With r²SCAN, we obtain for Ba3Mn3Hg2As3 in P4/nmm a largest atom-resolved magnetic moment of 3.93 Bohr magnetons, a μ_0M_s of 0.00 T, a spin polarization ratio at the Fermi energy (absolute value) of 0.00 % and a FM stabilisation energy against the most favourable competing order of -274 meV per magnetic atom.

With r²SCAN+rVV10, we obtain for Ta<sub>2</sub>Ag<sub>2</sub>Se<sub>5</sub> in P2<sub>1</sub>/m a largest atom-resolved magnetic moment of 0.39 Bohr magnetons, a μ_0M_s of 0.00 T and a FM stabilisation energy against the most favourable competing order of -33 meV per magnetic atom.

Calculations on Y2IrO5 in C2/m with r²SCAN yield a largest atom-resolved magnetic moment of 0.46 Bohr magnetons, a μ_0M_s of 0.00 T and a FM stabilisation energy against the most favourable competing order of -4 meV per magnetic atom.

With r²SCAN+rVV10, we obtain for NbSeF2 in R32 (remark: the magnetic order is undecided) a largest atom-resolved magnetic moment of 1.25 Bohr magnetons, a μ_0M_s of 0.00 T, a spin polarization ratio at the Fermi energy (absolute value) of 95 % and a FM stabilisation energy against the most favourable competing order of 0.0 meV per magnetic atom.

With r²SCAN+U, we obtain for Mo<sub>2</sub>Fe<sub>3</sub>CsO<sub>11</sub> in P321 a largest atom-resolved magnetic moment of 3.85 Bohr magnetons, a μ_0M_s of 0.00 T and a FM stabilisation energy against the most favourable competing order of -188 meV per magnetic atom.

With r²SCAN, we obtain for Ti<sub>3</sub>Y<sub>2</sub>B<sub>2</sub> in Pmmn a largest atom-resolved magnetic moment of 0.84 Bohr magnetons, a μ_0M_s of 0.00 T, a spin polarization ratio at the Fermi energy (absolute value) of 0.00 % and a FM stabilisation energy against the most favourable competing order of -41 meV per magnetic atom.

With r²SCAN, we obtain for RuMn<sub>2</sub>Hf<sub>3</sub>O in F-43m a largest atom-resolved magnetic moment of 3.25 Bohr magnetons, a μ_0M_s of 0.00 T, a spin polarization ratio at the Fermi energy (absolute value) of 0.00 % and a FM stabilisation energy against the most favourable competing order of -179 meV per magnetic atom.

Calculations on Fe<sub>2</sub>AgNaS<sub>4</sub> in P2<sub>1</sub> with r²SCAN yield a largest atom-resolved magnetic moment of 3.41 Bohr magnetons, a μ_0M_s of 0.00 T and a FM stabilisation energy against the most favourable competing order of -518 meV per magnetic atom.

With r²SCAN+rVV10, we obtain for MoCoNiS<sub>4</sub> in R3m a largest atom-resolved magnetic moment of 0.85 Bohr magnetons, a μ_0M_s of 0.00 T, a spin polarization ratio at the Fermi energy (absolute value) of 0.00 % and a FM stabilisation energy against the most favourable competing order of -14.6 meV per magnetic atom.

With r²SCAN, we obtain for GaAgSiO<sub>5</sub> in P1 a largest atom-resolved magnetic moment of 0.57 Bohr magnetons, a μ_0M_s of 0.02 T, a spin polarization ratio at the Fermi energy (absolute value) of 4 % and a FM stabilisation energy against the most favourable competing order of -13 meV per magnetic atom.

With r²SCAN, we obtain for PtRhMn<sub>2</sub> in Pmmm a largest atom-resolved magnetic moment of 3.89 Bohr magnetons, a μ_0M_s of 0.00 T, a spin polarization ratio at the Fermi energy (absolute value) of 0.00 % and a FM stabilisation energy against the most favourable competing order of -53 meV per magnetic atom.

With r²SCAN+U, we obtain for Fe5Mo3O12 in R-3 (remark: the magnetic order is undecided) a largest atom-resolved magnetic moment of 3.92 Bohr magnetons, a μ_0M_s of 0.00 T and a FM stabilisation energy against the most favourable competing order of -259.5 meV per magnetic atom.

Calculations on Fe<sub>5</sub>CuN<sub>4</sub> in P1 with r²SCAN yield a largest atom-resolved magnetic moment of 3.03 Bohr magnetons, a μ_0M_s of 0.27 T, a spin polarization ratio at the Fermi energy (absolute value) of 27 % and a FM stabilisation energy against the most favourable competing order of -217 meV per magnetic atom.

With r²SCAN+rVV10, we obtain for CuCo<sub>3</sub>TaAs<sub>4</sub> in Pm a largest atom-resolved magnetic moment of 1.55 Bohr magnetons, a μ_0M_s of 0.33 T, a spin polarization ratio at the Fermi energy (absolute value) of 28 % and a FM stabilisation energy against the most favourable competing order of 6 meV per magnetic atom.

With r²SCAN, we obtain for RuCu<sub>2</sub>O<sub>4</sub> in P2/m a largest atom-resolved magnetic moment of 0.88 Bohr magnetons and a μ_0M_s of 0.00 T.

With r²SCAN+U, we obtain for AuMnF<sub>3</sub> in P1 (remark: the magnetic order is undecided) a largest atom-resolved magnetic moment of 4.18 Bohr magnetons, a μ_0M_s of 0.59 T, a spin polarization ratio at the Fermi energy (absolute value) of 36 % and a FM stabilisation energy against the most favourable competing order of -2 meV per magnetic atom.